Calculated properties

m-HfO2, B interstitial (B_i), net magnetization 0 μB (q = -1), 1 μB (q = -2) / HISS (remark: one charge is never the lowest (negative U)) / mass-weighted displacement ΔQ between the charge states (-1/-2) 3.43 amu^½ Å / largest displacement of an atom between the charge states (-1/-2) 0.41 Å